Calculated properties

amorphous-phase Ga2O3, Ga atom (bonded to 5 O; 2.64 Å from the defect) (the lower in shift of 2 such) at an O vacancy holding two H (charge +2; as one H on metal and a hydroxyl; the missing O was bonded to 3 Ga; nearest metals Ga at 1.7 Å, Ga at 2.1 Å, Ga at 2.9 Å, Ga at 3.3 Å and Ga at 3.4 Å) | r²SCAN (remark: not checked against measurements; a learned potential made the glass; without the cell's charged background, about 0.2 eV higher per unit of positive charge; with the core hole its sign may differ) | initial-state chemical shift of the Ga 1s binding energy from its mean in the defect-free film 0.23 eV | initial-state Ga 1s core-level shift (CLS) from the same atom's binding energy in the pristine structure 0.16 eV
amorphous In-Ga-Zn oxide (In:Ga:Zn = 1:4:1), Ga atom (bonded to 4 O; 3.92 Å from the defect) at an O vacancy with one H 2.5 Å away (charge +1; as H on metal; the missing O was bonded to 3 Ga; the metals nearest to the vacant site are Ga at 1.8 Å, Ga at 2.2 Å, Ga at 2.3 Å, Zn at 2.8 Å and Ga at 3.1 Å) | r²SCAN (remark: not checked against measurements; a learned potential made the glass; without the cell's charged background, about 0.2 eV higher per unit of positive charge; with the core hole its sign may differ) | initial-state chemical shift of the Ga 1s binding energy from its mean in the defect-free film 0.07 eV | initial-state Ga 1s core-level shift (CLS) from the same atom's binding energy in the pristine structure 0.09 eV
InGaZnO4 (amorphous, quench rate = 270 K/ps), Ga atom (bonded to 5 O; 3.55 Å from the defect) at interstitial H (charge +1; as a hydroxyl; nearest metals Ga at 2.4 Å, Zn at 2.5 Å, Ga at 3.2 Å, Ga at 3.3 Å and In at 3.4 Å) | r²SCAN (remark: not checked against measurements; a learned potential made the glass; without the cell's charged background, about 0.2 eV higher per unit of positive charge; with the core hole its sign may differ) | initial-state chemical shift of the Ga 1s binding energy from its mean in the defect-free film 0.64 eV | initial-state Ga 1s core-level shift (CLS) from the same atom's binding energy in the pristine structure 0.06 eV
a-InGaO (In:Ga = 1:5), Ga atom (bonded to 4 O; 3.55 Å from the defect) at an O vacancy (charge +2; the missing O was bonded to 3 Ga; nearest metals Ga at 2.2 Å, Ga at 2.6 Å, Ga at 2.9 Å, Ga at 3.1 Å and Ga at 3.1 Å) | r²SCAN (remark: not checked against measurements; a learned potential made the glass; without the cell's charged background, about 0.2 eV higher per unit of positive charge; with the core hole its sign may differ) | initial-state chemical shift of the Ga 1s binding energy from its mean in the defect-free film 0.01 eV | initial-state Ga 1s core-level shift (CLS) from the same atom's binding energy in the pristine structure 0.04 eV
amorphous In-Ga-Zn oxide (In:Ga:Zn = 2:1:3), Ga atom (bonded to 4 O; 3.30 Å from the defect) at interstitial H (charge -1; as a hydroxyl; nearest metals In at 2.5 Å, In at 2.5 Å, Zn at 2.9 Å, In at 2.9 Å and Zn at 3.0 Å) | r²SCAN (remark: not checked against measurements; a learned potential made the glass; metals trap two of the electrons, and in HSE06 such forms are almost never as stable as charge +1; includes a lasting rearrangement of the glass; without the cell's charged background, about 0.2 eV higher per unit of positive charge; with the core hole its sign may differ) | initial-state chemical shift of the Ga 1s binding energy from its mean in the defect-free film 0.04 eV | initial-state Ga 1s core-level shift (CLS) from the same atom's binding energy in the pristine structure 0.03 eV
a-InGaO (In:Ga = 1:2), Ga atom (neighbours O at 1.84, 1.94, 1.95 and 2.01 Å; H at 1.64 Å; nearest metal Ga at 3.06 Å; 1.64 Å from the defect) at an O vacancy holding one H (charge +1; as H on metal; the missing O was bonded to 1 In and 2 Ga; nearest metals Ga at 1.9 Å, In at 2.2 Å, Ga at 2.3 Å, Ga at 3.1 Å and Ga at 3.7 Å) | r²SCAN (remark: not checked against measurements; a learned potential made the glass; without the cell's charged background, about 0.2 eV higher per unit of positive charge; with the core hole its sign may differ) | initial-state chemical shift of the Ga 1s binding energy from its mean in the defect-free film 0.60 eV | initial-state Ga 1s core-level shift (CLS) from the same atom's binding energy in the pristine structure 0.38 eV
a-GaZnO (Ga:Zn = 2:1), Ga atom (with a share of the trapped electrons; neighbours O at 1.90, 1.90 and 1.92 Å; nearest metal Ga at 2.46 Å; 3.9 Å from the defect) at an O vacancy holding one H (charge -1; as H on metal; the missing O was bonded to 2 Ga and 1 Zn; nearest metals Ga at 1.6 Å, Zn at 1.8 Å, Ga at 3.1 Å, Zn at 3.4 Å and Ga at 3.5 Å) | r²SCAN (remark: not checked against measurements; a learned potential made the glass; metals trap two of the electrons; without the cell's charged background, about 0.2 eV higher per unit of positive charge; with the core hole its sign may differ) | initial-state chemical shift of the Ga 1s binding energy from its mean in the defect-free film -0.14 eV | initial-state Ga 1s core-level shift (CLS) from the same atom's binding energy in the pristine structure 0.02 eV
a-GaZnO (Ga:Zn = 1:1), Ga atom (bonded to 5 O; 3.95 Å from the defect) at interstitial H (charge -1; as a hydroxyl; nearest metals Zn at 2.4 Å, Ga at 2.5 Å, Ga at 2.6 Å, Zn at 2.7 Å and Ga at 3.0 Å) | r²SCAN (remark: not checked against measurements; a learned potential made the glass; metals trap two of the electrons; includes a lasting rearrangement of the glass; without the cell's charged background, about 0.2 eV higher per unit of positive charge; with the core hole its sign may differ) | initial-state chemical shift of the Ga 1s binding energy from its mean in the defect-free film 0.06 eV | initial-state Ga 1s core-level shift (CLS) from the same atom's binding energy in the pristine structure 0.00 eV
In-Ga-Zn oxide (amorphous, 1:3:2 metal atomic ratio), Ga atom (bonded to 4 O; 3.25 Å from the defect) (the 3rd highest in shift of 3 such) at interstitial H (charge -1; as a hydroxyl; nearest metals Ga at 2.4 Å, Zn at 2.4 Å, In at 2.7 Å, Ga at 3.0 Å and Ga at 3.0 Å) | r²SCAN (remark: not checked against measurements; a learned potential made the glass; metals trap two of the electrons, and in HSE06 such forms are almost never as stable as charge +1; without the cell's charged background, about 0.2 eV higher per unit of positive charge; with the core hole its sign may differ) | initial-state chemical shift of the Ga 1s binding energy from its mean in the defect-free film -0.05 eV | initial-state Ga 1s core-level shift (CLS) from the same atom's binding energy in the pristine structure -0.19 eV
amorphous In-Ga-Zn oxide (In:Ga:Zn = 1:3:6), Ga atom (bonded to 4 O; 3.59 Å from the defect) at interstitial H (charge -1; as H on metal; nearest metals Zn at 1.7 Å, Zn at 1.7 Å, Ga at 2.9 Å, Zn at 3.1 Å and Ga at 3.4 Å) | r²SCAN (remark: not checked against measurements; a learned potential made the glass; usually not the lowest form at this charge; without the cell's charged background, about 0.2 eV higher per unit of positive charge; with the core hole its sign may differ) | initial-state chemical shift of the Ga 1s binding energy from its mean in the defect-free film 0.01 eV | initial-state Ga 1s core-level shift (CLS) from the same atom's binding energy in the pristine structure -0.26 eV
amorphous In-Ga oxide (In:Ga = 1:1), Ga atom (bonded to 4 O; 3.22 Å from the defect) at interstitial H (charge -1; as H on metal; nearest metals In at 1.8 Å, In at 2.2 Å, In at 2.5 Å, Ga at 3.0 Å and Ga at 3.2 Å) | r²SCAN (remark: not checked against measurements; a learned potential made the glass; usually not the lowest form at this charge; without the cell's charged background, about 0.2 eV higher per unit of positive charge; with the core hole its sign may differ) | initial-state chemical shift of the Ga 1s binding energy from its mean in the defect-free film -0.12 eV | initial-state Ga 1s core-level shift (CLS) from the same atom's binding energy in the pristine structure -0.03 eV
a-InGaO (In:Ga = 2:1), Ga atom (bonded to 6 O; 2.67 Å from the defect) at interstitial H (charge -1; as a hydroxyl; nearest metals In at 2.5 Å, Ga at 2.7 Å, In at 2.8 Å, In at 2.8 Å and Ga at 2.9 Å) | r²SCAN (remark: not checked against measurements; a learned potential made the glass; it may ionize in a larger cell; metals trap two of the electrons, and in HSE06 such forms are almost never as stable as charge +1; includes a lasting rearrangement of the glass; without the cell's charged background, about 0.2 eV higher per unit of positive charge; with the core hole its sign may differ) | initial-state chemical shift of the Ga 1s binding energy from its mean in the defect-free film -0.66 eV | initial-state Ga 1s core-level shift (CLS) from the same atom's binding energy in the pristine structure 0.05 eV
amorphous In-Ga-Zn oxide (In:Ga:Zn = 1:2:1), Ga atom (bonded to 5 O; 3.92 Å from the defect) at an O vacancy (charge +2; the missing O was bonded to 1 In and 2 Zn; nearest metals Zn at 2.0 Å, In at 2.0 Å, Zn at 2.1 Å, Ga at 3.5 Å and In at 3.7 Å) | r²SCAN (remark: not checked against measurements; a learned potential made the glass; includes a lasting rearrangement of the glass; without the cell's charged background, about 0.2 eV higher per unit of positive charge; with the core hole its sign may differ) | initial-state chemical shift of the Ga 1s binding energy from its mean in the defect-free film 0.20 eV | initial-state Ga 1s core-level shift (CLS) from the same atom's binding energy in the pristine structure 0.28 eV
a-GaZnO (Ga:Zn = 1:5), Ga atom (neighbours O at 1.76, 1.78 and 1.80 Å; nearest metal Zn at 3.00 Å; 2.09 Å from the defect) at an O vacancy (charge +2; the missing O was bonded to 2 Ga and 1 Zn; nearest metals Ga at 2.1 Å, Zn at 2.6 Å, Zn at 3.0 Å, Ga at 3.3 Å and Zn at 3.4 Å) | r²SCAN (remark: not checked against measurements; a learned potential made the glass; without the cell's charged background, about 0.2 eV higher per unit of positive charge; with the core hole its sign may differ) | initial-state chemical shift of the Ga 1s binding energy from its mean in the defect-free film 1.21 eV | initial-state Ga 1s core-level shift (CLS) from the same atom's binding energy in the pristine structure 1.41 eV
In-Ga-Zn oxide (amorphous, 2:3:1 metal atomic ratio), Ga atom (bonded to 5 O; 3.45 Å from the defect) at an O vacancy holding one H (charge +1; as H on metal; the missing O was bonded to 2 In, 1 Ga and 1 Zn; nearest metals Ga at 2.1 Å, In at 2.2 Å, Zn at 2.3 Å, In at 2.9 Å and Ga at 3.5 Å) | r²SCAN (remark: not checked against measurements; a learned potential made the glass; without the cell's charged background, about 0.2 eV higher per unit of positive charge; with the core hole its sign may differ) | initial-state chemical shift of the Ga 1s binding energy from its mean in the defect-free film -0.48 eV | initial-state Ga 1s core-level shift (CLS) from the same atom's binding energy in the pristine structure 0.14 eV
In-Ga-Zn oxide (amorphous, 2:1:2 metal atomic ratio), Ga atom (bonded to 5 O; 2.74 Å from the defect) at two interstitial H from a split H2 (charge 0; as one H on metal and a hydroxyl; the metals nearest to either H are In at 1.9 Å, Zn at 2.4 Å, Zn at 2.4 Å, Zn at 2.5 Å and Zn at 2.5 Å) | r²SCAN (remark: not checked against measurements; a learned potential made the glass; with the core hole its sign may differ) | initial-state chemical shift of the Ga 1s binding energy from its mean in the defect-free film -0.04 eV | initial-state Ga 1s core-level shift (CLS) from the same atom's binding energy in the pristine structure -0.02 eV
amorphous Ga-Zn oxide (Ga:Zn = 5:1), Ga atom (bonded to 5 O; to 6 O without the defect; 3.68 Å from the defect) at an O vacancy (charge 0; the missing O was bonded to 3 Ga; nearest metals Ga at 1.5 Å, Ga at 1.5 Å, Ga at 2.4 Å, Ga at 2.9 Å and Ga at 3.3 Å) | r²SCAN (remark: not checked against measurements; a learned potential made the glass; with the core hole its sign may differ) | initial-state chemical shift of the Ga 1s binding energy from its mean in the defect-free film -0.48 eV | initial-state Ga 1s core-level shift (CLS) from the same atom's binding energy in the pristine structure 0.11 eV
amorphous In-Ga-Zn oxide (In:Ga:Zn = 10:1:1), Ga atom (neighbours O at 1.80, 1.83 and 1.87 Å; H at 1.64 Å; nearest metal Zn at 3.12 Å; 1.64 Å from the defect) at an O vacancy holding one H (charge +1; as H on metal; the missing O was bonded to 3 In and 1 Ga; nearest metals Ga at 1.9 Å, In at 2.3 Å, In at 2.5 Å, In at 2.8 Å and In at 3.5 Å) | r²SCAN (remark: not checked against measurements; a learned potential made the glass; without the cell's charged background, about 0.2 eV higher per unit of positive charge; with the core hole its sign may differ) | initial-state chemical shift of the Ga 1s binding energy from its mean in the defect-free film 0.47 eV | initial-state Ga 1s core-level shift (CLS) from the same atom's binding energy in the pristine structure 0.43 eV
a-InGaO (In:Ga = 3:1), Ga atom (bonded to 4 O; 3.10 Å from the defect) at interstitial H (charge +1; as a hydroxyl; nearest metals Ga at 2.2 Å, In at 2.6 Å, In at 3.0 Å, Ga at 3.1 Å and In at 3.2 Å) | r²SCAN (remark: not checked against measurements; a learned potential made the glass; without the cell's charged background, about 0.2 eV higher per unit of positive charge; with the core hole its sign may differ) | initial-state chemical shift of the Ga 1s binding energy from its mean in the defect-free film -0.04 eV | initial-state Ga 1s core-level shift (CLS) from the same atom's binding energy in the pristine structure 0.00 eV
In-Ga-Zn oxide (amorphous, 2:1:1 metal atomic ratio), Ga atom (bonded to 5 O; 3.91 Å from the defect) at an O vacancy holding one H (charge +1; as H on metal; the missing O was bonded to 3 In and 1 Zn; nearest metals In at 2.0 Å, Zn at 2.0 Å, In at 2.3 Å, In at 2.4 Å and Ga at 3.2 Å) | r²SCAN (remark: not checked against measurements; a learned potential made the glass; without the cell's charged background, about 0.2 eV higher per unit of positive charge; with the core hole its sign may differ) | initial-state chemical shift of the Ga 1s binding energy from its mean in the defect-free film 0.01 eV | initial-state Ga 1s core-level shift (CLS) from the same atom's binding energy in the pristine structure 0.26 eV